Relaxed structures from a DFT study of ZnEt2 adsorbed on bare amorphous Al2O3

They can include metastable forms and reference structures, such as a clean host or a free molecule. Learned potentials proposed many of the starting structures, and made any amorphous part.

A slab (Al36C4H16O57Zn), relaxed in r2SCAN+rVV10 with the first 52 atoms held:
114
Lattice="10.3634 0 0 -0.0736 10.699 0 0 0 34" pbc="T T F"
H 0.559 4.656 5
H 9.607 0.713 5.199
H 5.632 10.403 5.731
O 0.467 5.129 5.829
O 9.748 10.666 5.761
H 9.216 6.821 6.071
O 5.081 10.394 6.52
H 5.85 3.325 6.611
H 1.074 0.032 6.696
O 8.667 6.339 6.703
O 9.895 2.857 6.856
O 7.309 9.059 6.923
O 7.394 1.112 7.008
O 5.21 2.731 7.013
O 2.407 3.369 7.13
Al 9.449 4.684 7.081
Al 1.776 5.05 7.104
O 2.843 6.349 7.106
Al 8.641 10.293 7.097
O 1.708 0.529 7.281
Al 1.059 2.227 7.485
Al 5.694 1.061 7.626
O 7.882 4.029 7.639
O 9.609 8.793 7.656
Al 8.473 2.212 7.85
Al 5.698 9.097 7.78
Al 8.071 7.673 7.858
O 3.776 9.044 8.201
Al 3.864 3.176 8.336
O 0.419 4.942 8.326
O 9.387 0.712 8.424
Al 3.141 7.388 8.432
O 4.031 1.361 8.509
O 6.329 7.542 8.528
Al 2.936 10.63 8.5
O 5.972 10.427 8.972
Al 6.879 4.149 9.114
O 0.801 2.328 9.245
O 5.134 4.168 9.174
Al 10.305 8.272 9.16
O 1.593 7.613 9.329
O 9.011 7.104 9.36
O 7.605 2.534 9.503
O 2.728 4.054 9.619
Al 0.226 0.58 9.739
O 4.096 6.629 9.674
Al 0.954 4.024 9.782
O 1.936 10.629 9.955
O 7.274 5.504 10.122
Al 5.875 6.843 10.183
O 9.971 9.604 10.252
Al 4.009 4.947 10.604
Al 5.85 10.125 10.683
Al 8.914 6.04 10.773
O 10.159 4.674 10.899
Al 8.091 1.848 11.005
Al 1.831 7.178 11.063
O 9.768 1.375 11.181
O 6.253 8.408 11.171
O 7.237 0.381 11.443
O 0.083 7.299 11.509
O 5.215 5.928 11.633
O 4.369 10.555 11.581
O 4.516 3.465 11.717
O 2.437 5.624 11.652
Al 2.466 10.38 11.718
Al 10.091 8.986 11.924
O 2.515 8.517 11.966
O 2.226 1.482 12.317
O 7.532 2.78 12.463
O 8.561 5.626 12.525
O 0.743 10.266 12.569
Al 0.421 1.321 12.685
Al 10.1 4.736 12.684
O 8.532 9.044 12.738
Al 3.426 2.612 12.857
Al 5.861 3.26 12.878
Al 6.886 8.389 12.852
O 10.325 3.038 13.12
Al 7.865 10.649 13.055
Al 4.848 0.048 13.361
Al 2.44 5.405 13.44
Al 5.161 6.061 13.355
O 4.95 1.809 13.549
O 6.341 9.951 13.622
O 9.036 1.004 13.85
Al 8.733 2.728 13.85
O 6.492 7.073 13.831
Al 2.69 8.361 13.799
O 2.978 3.876 13.905
O 6.087 4.652 13.919
O 0.743 5.542 13.858
O 3.584 6.713 13.897
O 3.473 9.879 14.018
Al 7.76 5.694 14.179
O 1.227 8.05 14.621
O 8.546 4.132 14.814
H 1.033 1.181 14.97
O 8.806 6.789 15.037
Al 0.138 6.804 15.056
H 2.334 2.154 15.658
C 1.432 1.593 15.907
Zn 10.259 4.233 15.964
H 1.726 0.708 16.48
H 2.785 6.339 16.467
C 0.399 2.447 16.644
H 9.845 1.864 16.791
C 0.678 6.004 16.912
H 2.44 4.715 17.029
H 0.451 7.072 17.114
C 2.173 5.765 17.166
H 0.773 2.642 17.657
H 0.075 5.562 17.72
H 2.476 6.055 18.175

A slab (Al36C4H16O57Zn), relaxed in r2SCAN+rVV10 with the first 52 atoms held:
114
Lattice="10.3634 0 0 -0.0736 10.699 0 0 0 34" pbc="T T F"
H 0.559 4.656 5
H 9.607 0.713 5.199
H 5.632 10.403 5.731
O 0.467 5.129 5.829
O 9.748 10.666 5.761
H 9.216 6.821 6.071
O 5.081 10.394 6.52
H 5.85 3.325 6.611
H 1.074 0.032 6.696
O 8.667 6.339 6.703
O 9.895 2.857 6.856
O 7.309 9.059 6.923
O 7.394 1.112 7.008
O 5.21 2.731 7.013
O 2.407 3.369 7.13
Al 9.449 4.684 7.081
Al 1.776 5.05 7.104
O 2.843 6.349 7.106
Al 8.641 10.293 7.097
O 1.708 0.529 7.281
Al 1.059 2.227 7.485
Al 5.694 1.061 7.626
O 7.882 4.029 7.639
O 9.609 8.793 7.656
Al 8.473 2.212 7.85
Al 5.698 9.097 7.78
Al 8.071 7.673 7.858
O 3.776 9.044 8.201
Al 3.864 3.176 8.336
O 0.419 4.942 8.326
O 9.387 0.712 8.424
Al 3.141 7.388 8.432
O 4.031 1.361 8.509
O 6.329 7.542 8.528
Al 2.936 10.63 8.5
O 5.972 10.427 8.972
Al 6.879 4.149 9.114
O 0.801 2.328 9.245
O 5.134 4.168 9.174
Al 10.305 8.272 9.16
O 1.593 7.613 9.329
O 9.011 7.104 9.36
O 7.605 2.534 9.503
O 2.728 4.054 9.619
Al 0.226 0.58 9.739
O 4.096 6.629 9.674
Al 0.954 4.024 9.782
O 1.936 10.629 9.955
O 7.274 5.504 10.122
Al 5.875 6.843 10.183
O 9.971 9.604 10.252
Al 4.009 4.947 10.604
Al 5.885 10.109 10.681
Al 8.945 6.029 10.774
Al 8.103 1.833 10.994
O 10.159 4.632 11.001
Al 1.841 7.17 11.049
O 9.784 1.36 11.187
O 6.288 8.395 11.153
O 7.251 0.371 11.46
O 0.126 7.347 11.503
O 2.462 5.625 11.631
O 5.207 5.946 11.644
O 4.395 10.532 11.567
O 4.571 3.475 11.708
Al 2.519 10.362 11.674
O 2.569 8.513 11.924
Al 10.094 9.015 11.922
O 2.342 1.47 12.246
O 7.581 2.792 12.416
O 8.528 5.838 12.49
Al 0.581 1.362 12.559
O 0.782 10.295 12.554
Al 3.498 2.618 12.84
Al 6.919 8.343 12.83
O 8.55 9.06 12.766
Al 5.924 3.265 12.858
Al 9.911 4.686 12.905
Al 7.813 10.635 13.111
O 0.027 2.915 13.17
Al 4.862 0.033 13.347
Al 2.396 5.364 13.399
Al 5.136 6.046 13.366
O 5.003 1.798 13.526
O 6.304 9.877 13.597
Al 2.742 8.345 13.716
Al 8.758 2.653 13.846
O 2.972 3.854 13.876
O 6.096 4.651 13.925
O 0.735 5.605 13.862
O 3.537 6.688 13.904
O 6.441 7.087 13.863
O 3.483 9.865 14.019
O 8.769 0.974 14.107
Al 7.746 5.76 14.14
O 8.715 4.251 14.416
O 1.205 8.161 14.526
Al 0.11 6.853 15.001
O 8.786 6.826 15.066
H 1.94 0.663 15.23
H 0.28 0.839 15.811
C 1.328 0.838 16.12
H 1.568 1.841 16.491
Zn 1.177 8.681 16.491
H 0.815 5.622 16.574
C 0.738 6.643 17.01
C 1.523 10.457 17.176
H 1.745 6.707 17.456
H 2.568 10.495 17.499
H 9.04 6.516 17.659
C 10.028 6.609 18.108
H 0.919 10.634 18.071
H 10.034 7.533 18.69
H 10.175 5.781 18.804

A slab (Al36C4H16O57Zn), relaxed in r2SCAN+rVV10 with the first 52 atoms held:
114
Lattice="10.3634 0 0 -0.0736 10.699 0 0 0 34" pbc="T T F"
H 0.559 4.656 5
H 9.607 0.713 5.199
H 5.632 10.403 5.731
O 0.467 5.129 5.829
O 9.748 10.666 5.761
H 9.216 6.821 6.071
O 5.081 10.394 6.52
H 5.85 3.325 6.611
H 1.074 0.032 6.696
O 8.667 6.339 6.703
O 9.895 2.857 6.856
O 7.309 9.059 6.923
O 7.394 1.112 7.008
O 5.21 2.731 7.013
O 2.407 3.369 7.13
Al 9.449 4.684 7.081
Al 1.776 5.05 7.104
O 2.843 6.349 7.106
Al 8.641 10.293 7.097
O 1.708 0.529 7.281
Al 1.059 2.227 7.485
Al 5.694 1.061 7.626
O 7.882 4.029 7.639
O 9.609 8.793 7.656
Al 8.473 2.212 7.85
Al 5.698 9.097 7.78
Al 8.071 7.673 7.858
O 3.776 9.044 8.201
Al 3.864 3.176 8.336
O 0.419 4.942 8.326
O 9.387 0.712 8.424
Al 3.141 7.388 8.432
O 4.031 1.361 8.509
O 6.329 7.542 8.528
Al 2.936 10.63 8.5
O 5.972 10.427 8.972
Al 6.879 4.149 9.114
O 0.801 2.328 9.245
O 5.134 4.168 9.174
Al 10.305 8.272 9.16
O 1.593 7.613 9.329
O 9.011 7.104 9.36
O 7.605 2.534 9.503
O 2.728 4.054 9.619
Al 0.226 0.58 9.739
O 4.096 6.629 9.674
Al 0.954 4.024 9.782
O 1.936 10.629 9.955
O 7.274 5.504 10.122
Al 5.875 6.843 10.183
O 9.971 9.604 10.252
Al 4.009 4.947 10.604
Al 5.851 10.126 10.683
Al 8.914 6.039 10.774
O 10.161 4.676 10.899
Al 8.089 1.851 11.006
Al 1.832 7.176 11.063
O 9.766 1.377 11.175
O 6.253 8.409 11.171
O 7.238 0.381 11.442
O 0.083 7.296 11.508
O 5.214 5.929 11.633
O 4.37 10.558 11.58
O 4.517 3.464 11.719
O 2.436 5.622 11.657
Al 2.467 10.379 11.721
Al 10.093 8.984 11.924
O 2.515 8.517 11.963
O 2.223 1.48 12.335
O 7.535 2.777 12.47
O 8.562 5.622 12.526
O 0.742 10.267 12.565
Al 0.413 1.32 12.676
Al 10.106 4.741 12.684
O 8.534 9.044 12.737
Al 3.429 2.614 12.862
Al 5.863 3.259 12.881
Al 6.887 8.39 12.854
O 10.329 3.041 13.117
Al 7.87 10.65 13.053
Al 4.852 0.05 13.36
Al 2.439 5.403 13.447
Al 5.159 6.062 13.354
O 4.952 1.809 13.55
O 6.346 9.954 13.623
O 9.053 1.003 13.838
O 6.49 7.074 13.83
Al 2.69 8.361 13.796
Al 8.742 2.731 13.855
O 2.978 3.874 13.91
O 6.086 4.654 13.919
O 0.741 5.549 13.864
O 3.582 6.714 13.899
O 3.475 9.879 14.012
Al 7.758 5.692 14.178
O 1.22 8.065 14.61
O 8.542 4.131 14.823
O 8.802 6.792 15.03
Al 0.134 6.823 15.058
H 1.612 2.466 15.858
H 0.038 1.705 15.969
Zn 10.264 4.278 15.958
C 0.652 2.513 16.387
H 2.759 6.506 16.52
H 2.48 4.822 16.922
C 0.669 6.049 16.922
C 2.172 5.843 17.16
H 0.405 7.099 17.16
H 0.087 5.558 17.72
C 0.859 2.253 17.882
H 1.332 1.284 18.068
H 2.464 6.047 18.193
H 1.497 3.013 18.341
H 10.276 2.258 18.429

A slab (Al36C4H16O57Zn), relaxed in r2SCAN+rVV10 with the first 52 atoms held:
114
Lattice="10.3634 0 0 -0.0736 10.699 0 0 0 34" pbc="T T F"
H 0.559 4.656 5
H 9.607 0.713 5.199
H 5.632 10.403 5.731
O 0.467 5.129 5.829
O 9.748 10.666 5.761
H 9.216 6.821 6.071
O 5.081 10.394 6.52
H 5.85 3.325 6.611
H 1.074 0.032 6.696
O 8.667 6.339 6.703
O 9.895 2.857 6.856
O 7.309 9.059 6.923
O 7.394 1.112 7.008
O 5.21 2.731 7.013
O 2.407 3.369 7.13
Al 9.449 4.684 7.081
Al 1.776 5.05 7.104
O 2.843 6.349 7.106
Al 8.641 10.293 7.097
O 1.708 0.529 7.281
Al 1.059 2.227 7.485
Al 5.694 1.061 7.626
O 7.882 4.029 7.639
O 9.609 8.793 7.656
Al 8.473 2.212 7.85
Al 5.698 9.097 7.78
Al 8.071 7.673 7.858
O 3.776 9.044 8.201
Al 3.864 3.176 8.336
O 0.419 4.942 8.326
O 9.387 0.712 8.424
Al 3.141 7.388 8.432
O 4.031 1.361 8.509
O 6.329 7.542 8.528
Al 2.936 10.63 8.5
O 5.972 10.427 8.972
Al 6.879 4.149 9.114
O 0.801 2.328 9.245
O 5.134 4.168 9.174
Al 10.305 8.272 9.16
O 1.593 7.613 9.329
O 9.011 7.104 9.36
O 7.605 2.534 9.503
O 2.728 4.054 9.619
Al 0.226 0.58 9.739
O 4.096 6.629 9.674
Al 0.954 4.024 9.782
O 1.936 10.629 9.955
O 7.274 5.504 10.122
Al 5.875 6.843 10.183
O 9.971 9.604 10.252
Al 4.009 4.947 10.604
Al 5.852 10.125 10.684
Al 8.914 6.04 10.771
O 10.158 4.673 10.901
Al 8.091 1.85 11.007
Al 1.834 7.179 11.063
O 9.768 1.372 11.18
O 6.254 8.408 11.171
O 7.237 0.382 11.443
O 0.087 7.3 11.508
O 5.214 5.929 11.633
O 4.371 10.554 11.584
O 4.516 3.467 11.725
O 2.437 5.623 11.651
Al 2.468 10.378 11.715
Al 10.092 8.986 11.923
O 2.523 8.515 11.966
O 2.228 1.478 12.312
O 7.536 2.776 12.472
O 8.558 5.637 12.52
O 0.747 10.262 12.567
Al 0.42 1.316 12.682
Al 10.087 4.732 12.687
O 8.533 9.045 12.735
Al 3.425 2.61 12.862
Al 5.864 3.257 12.883
Al 6.888 8.39 12.854
O 10.329 3.035 13.114
Al 7.87 10.651 13.054
Al 4.851 0.046 13.364
Al 2.437 5.398 13.436
Al 5.159 6.059 13.355
O 4.949 1.808 13.553
O 6.347 9.953 13.623
O 9.047 1.001 13.847
O 6.486 7.075 13.831
Al 2.696 8.355 13.8
Al 8.744 2.727 13.86
O 2.961 3.867 13.909
O 6.088 4.652 13.922
O 0.738 5.54 13.858
O 3.58 6.703 13.903
O 3.483 9.87 14.028
Al 7.762 5.702 14.176
O 1.228 8.047 14.615
O 8.569 4.152 14.796
H 1.332 1.408 14.852
Al 0.128 6.808 15.039
O 8.799 6.819 15.022
C 1.468 1.583 15.928
Zn -0.025 4.227 15.94
H 2.424 2.103 16.014
H 1.574 0.587 16.368
H 9.755 1.799 16.465
C 0.32 2.38 16.542
H 0.847 7.063 16.922
C 0.555 5.992 16.96
H 1.503 5.55 17.286
H 0.497 2.469 17.621
H 8.916 6.354 17.727
C 9.842 5.886 18.06
H 9.61 4.846 18.309
H 10.159 6.366 18.989

A slab (Al36C4H16O57Zn), relaxed in r2SCAN+rVV10 with the first 52 atoms held:
114
Lattice="10.3634 0 0 -0.0736 10.699 0 0 0 34" pbc="T T F"
H 0.559 4.656 5
H 9.607 0.713 5.199
H 5.632 10.403 5.731
O 0.467 5.129 5.829
O 9.748 10.666 5.761
H 9.216 6.821 6.071
O 5.081 10.394 6.52
H 5.85 3.325 6.611
H 1.074 0.032 6.696
O 8.667 6.339 6.703
O 9.895 2.857 6.856
O 7.309 9.059 6.923
O 7.394 1.112 7.008
O 5.21 2.731 7.013
O 2.407 3.369 7.13
Al 9.449 4.684 7.081
Al 1.776 5.05 7.104
O 2.843 6.349 7.106
Al 8.641 10.293 7.097
O 1.708 0.529 7.281
Al 1.059 2.227 7.485
Al 5.694 1.061 7.626
O 7.882 4.029 7.639
O 9.609 8.793 7.656
Al 8.473 2.212 7.85
Al 5.698 9.097 7.78
Al 8.071 7.673 7.858
O 3.776 9.044 8.201
Al 3.864 3.176 8.336
O 0.419 4.942 8.326
O 9.387 0.712 8.424
Al 3.141 7.388 8.432
O 4.031 1.361 8.509
O 6.329 7.542 8.528
Al 2.936 10.63 8.5
O 5.972 10.427 8.972
Al 6.879 4.149 9.114
O 0.801 2.328 9.245
O 5.134 4.168 9.174
Al 10.305 8.272 9.16
O 1.593 7.613 9.329
O 9.011 7.104 9.36
O 7.605 2.534 9.503
O 2.728 4.054 9.619
Al 0.226 0.58 9.739
O 4.096 6.629 9.674
Al 0.954 4.024 9.782
O 1.936 10.629 9.955
O 7.274 5.504 10.122
Al 5.875 6.843 10.183
O 9.971 9.604 10.252
Al 4.009 4.947 10.604
Al 5.861 10.13 10.68
Al 8.942 6.05 10.771
O 10.155 4.644 10.915
Al 8.084 1.856 11.003
Al 1.828 7.152 11.023
O 9.766 1.44 11.164
O 6.256 8.41 11.171
O 7.258 0.371 11.44
O 0.073 7.227 11.451
O 5.196 5.966 11.649
O 4.376 10.575 11.575
O 4.534 3.474 11.706
O 2.44 5.617 11.661
Al 2.468 10.445 11.668
O 2.498 8.558 11.839
Al 10.246 8.892 12.122
O 2.228 1.57 12.278
O 7.522 2.792 12.458
O 0.778 10.373 12.507
Al 0.426 1.389 12.63
O 8.581 5.62 12.564
Al 10.141 4.752 12.695
Al 6.904 8.384 12.835
O 8.567 9.005 12.779
Al 3.442 2.647 12.853
Al 5.856 3.261 12.879
Al 7.898 10.623 13.036
O 10.307 3.064 13.192
Al 4.837 0.04 13.354
Al 5.109 6.128 13.363
O 4.943 1.806 13.547
Al 2.427 5.411 13.452
Al 2.568 8.414 13.639
O 6.343 9.942 13.601
O 9.038 0.995 13.847
O 6.522 7.071 13.846
Al 8.703 2.71 13.861
O 3.029 3.91 13.913
O 6.007 4.686 13.896
O 0.751 5.571 13.883
O 3.497 6.8 13.89
O 0.821 8.21 13.898
O 3.418 9.875 13.976
Al 7.676 5.591 14.126
O 8.299 4.007 14.883
Al 0.177 6.94 14.952
O 8.841 6.469 15.22
H 2.763 5.434 16.235
Zn 8.973 5.018 16.529
C 1.188 6.91 16.652
H 1.885 7.76 16.666
H 1.338 4.735 16.965
C 1.974 5.627 16.968
H 0.504 7.124 17.485
H 2.462 5.663 17.947
H 9.769 3.379 18.209
C 9.122 4.258 18.294
H 8.125 3.869 18.531
H 0.264 5.532 19.226
C 9.614 5.173 19.415
H 8.976 6.051 19.532
H 9.629 4.652 20.377

A slab (Al36C4H16O57Zn), relaxed in r2SCAN+rVV10 with the first 52 atoms held:
114
Lattice="10.3634 0 0 -0.0736 10.699 0 0 0 34" pbc="T T F"
H 0.559 4.656 5
H 9.607 0.713 5.199
H 5.632 10.403 5.731
O 0.467 5.129 5.829
O 9.748 10.666 5.761
H 9.216 6.821 6.071
O 5.081 10.394 6.52
H 5.85 3.325 6.611
H 1.074 0.032 6.696
O 8.667 6.339 6.703
O 9.895 2.857 6.856
O 7.309 9.059 6.923
O 7.394 1.112 7.008
O 5.21 2.731 7.013
O 2.407 3.369 7.13
Al 9.449 4.684 7.081
Al 1.776 5.05 7.104
O 2.843 6.349 7.106
Al 8.641 10.293 7.097
O 1.708 0.529 7.281
Al 1.059 2.227 7.485
Al 5.694 1.061 7.626
O 7.882 4.029 7.639
O 9.609 8.793 7.656
Al 8.473 2.212 7.85
Al 5.698 9.097 7.78
Al 8.071 7.673 7.858
O 3.776 9.044 8.201
Al 3.864 3.176 8.336
O 0.419 4.942 8.326
O 9.387 0.712 8.424
Al 3.141 7.388 8.432
O 4.031 1.361 8.509
O 6.329 7.542 8.528
Al 2.936 10.63 8.5
O 5.972 10.427 8.972
Al 6.879 4.149 9.114
O 0.801 2.328 9.245
O 5.134 4.168 9.174
Al 10.305 8.272 9.16
O 1.593 7.613 9.329
O 9.011 7.104 9.36
O 7.605 2.534 9.503
O 2.728 4.054 9.619
Al 0.226 0.58 9.739
O 4.096 6.629 9.674
Al 0.954 4.024 9.782
O 1.936 10.629 9.955
O 7.274 5.504 10.122
Al 5.875 6.843 10.183
O 9.971 9.604 10.252
Al 4.009 4.947 10.604
Al 5.865 10.127 10.677
Al 8.941 6.051 10.773
O 10.155 4.646 10.916
Al 8.085 1.851 10.998
Al 1.828 7.152 11.023
O 9.768 1.444 11.162
O 6.258 8.407 11.171
O 7.265 0.364 11.435
O 0.073 7.225 11.451
O 5.197 5.969 11.649
O 4.382 10.582 11.562
O 4.523 3.483 11.714
O 2.437 5.616 11.665
Al 2.472 10.447 11.674
O 2.498 8.556 11.84
Al 10.25 8.893 12.121
O 2.229 1.577 12.279
O 7.515 2.788 12.446
O 0.777 10.378 12.503
Al 0.429 1.393 12.629
O 8.579 5.622 12.572
Al 10.142 4.76 12.696
Al 6.905 8.38 12.835
O 8.569 8.998 12.781
Al 3.437 2.654 12.865
Al 5.854 3.265 12.876
Al 7.901 10.617 13.03
O 10.305 3.07 13.191
Al 4.842 0.05 13.339
Al 5.108 6.133 13.361
O 4.944 1.813 13.547
Al 2.426 5.415 13.456
Al 2.566 8.424 13.644
O 6.342 9.942 13.595
O 9.041 0.991 13.838
Al 8.698 2.701 13.844
O 3.012 3.911 13.931
O 5.996 4.689 13.896
O 0.749 5.579 13.896
O 3.497 6.803 13.886
O 6.523 7.072 13.855
O 0.815 8.218 13.883
O 3.404 9.903 13.94
Al 7.668 5.583 14.14
O 8.265 3.983 14.867
Al 0.167 6.967 14.948
O 8.852 6.434 15.236
H 3.032 8.032 16.11
H 1.272 3.074 16.383
Zn 9.238 4.888 16.387
H 10.218 2.034 16.503
H 1.741 9.165 16.51
C 1.146 7.055 16.667
C 2.171 8.195 16.771
H 1.647 6.103 16.888
C 0.514 2.697 17.075
H 0.415 7.169 17.478
H 1.028 2.065 17.806
C 10.094 3.831 17.75
H 2.598 8.29 17.774
H 9.34 3.422 18.428
H 0.394 4.453 18.353

A slab (Al36C4H16O57Zn), relaxed in r2SCAN+rVV10 with the first 52 atoms held:
114
Lattice="10.3634 0 0 -0.0736 10.699 0 0 0 34" pbc="T T F"
H 0.559 4.656 5
H 9.607 0.713 5.199
H 5.632 10.403 5.731
O 0.467 5.129 5.829
O 9.748 10.666 5.761
H 9.216 6.821 6.071
O 5.081 10.394 6.52
H 5.85 3.325 6.611
H 1.074 0.032 6.696
O 8.667 6.339 6.703
O 9.895 2.857 6.856
O 7.309 9.059 6.923
O 7.394 1.112 7.008
O 5.21 2.731 7.013
O 2.407 3.369 7.13
Al 9.449 4.684 7.081
Al 1.776 5.05 7.104
O 2.843 6.349 7.106
Al 8.641 10.293 7.097
O 1.708 0.529 7.281
Al 1.059 2.227 7.485
Al 5.694 1.061 7.626
O 7.882 4.029 7.639
O 9.609 8.793 7.656
Al 8.473 2.212 7.85
Al 5.698 9.097 7.78
Al 8.071 7.673 7.858
O 3.776 9.044 8.201
Al 3.864 3.176 8.336
O 0.419 4.942 8.326
O 9.387 0.712 8.424
Al 3.141 7.388 8.432
O 4.031 1.361 8.509
O 6.329 7.542 8.528
Al 2.936 10.63 8.5
O 5.972 10.427 8.972
Al 6.879 4.149 9.114
O 0.801 2.328 9.245
O 5.134 4.168 9.174
Al 10.305 8.272 9.16
O 1.593 7.613 9.329
O 9.011 7.104 9.36
O 7.605 2.534 9.503
O 2.728 4.054 9.619
Al 0.226 0.58 9.739
O 4.096 6.629 9.674
Al 0.954 4.024 9.782
O 1.936 10.629 9.955
O 7.274 5.504 10.122
Al 5.875 6.843 10.183
O 9.971 9.604 10.252
Al 4.009 4.947 10.604
Al 5.862 10.128 10.68
Al 8.941 6.052 10.773
O 10.154 4.644 10.914
Al 8.085 1.852 10.999
Al 1.83 7.151 11.022
O 9.768 1.442 11.163
O 6.256 8.408 11.172
O 7.263 0.365 11.435
O 0.075 7.226 11.449
O 4.378 10.576 11.574
O 4.527 3.479 11.713
O 2.441 5.616 11.663
O 5.197 5.969 11.65
Al 2.47 10.447 11.667
O 2.503 8.557 11.836
Al 10.25 8.891 12.123
O 2.231 1.572 12.281
O 7.518 2.786 12.451
O 0.781 10.375 12.502
Al 0.428 1.389 12.63
O 8.58 5.624 12.571
Al 10.14 4.754 12.694
Al 6.906 8.38 12.836
O 8.57 8.999 12.779
Al 3.44 2.649 12.864
Al 5.856 3.262 12.88
Al 7.901 10.618 13.03
O 10.307 3.067 13.19
Al 4.839 0.04 13.354
Al 5.111 6.131 13.364
O 4.943 1.807 13.55
Al 2.429 5.409 13.453
Al 2.571 8.414 13.635
O 6.346 9.941 13.598
O 9.044 0.989 13.837
Al 8.702 2.701 13.849
O 3.015 3.906 13.928
O 6 4.688 13.897
O 0.752 5.576 13.884
O 3.498 6.799 13.89
O 6.526 7.071 13.854
O 0.819 8.218 13.88
O 3.421 9.873 13.976
Al 7.673 5.587 14.14
O 8.279 3.992 14.865
Al 0.178 6.957 14.941
O 8.857 6.446 15.235
Zn 9.213 4.917 16.413
H 1.107 2.931 16.503
H 2.141 7.516 16.473
H 9.976 2.002 16.619
C 1.195 6.978 16.636
H 1.513 5.966 16.921
C 0.309 2.628 17.187
H 0.189 8.667 17.597
C 9.965 3.836 17.817
C 0.463 7.632 17.819
H 0.761 1.981 17.945
H 9.896 7.106 18.057
H 0.299 4.424 18.416
H 9.172 3.504 18.491
H 1.065 7.645 18.732
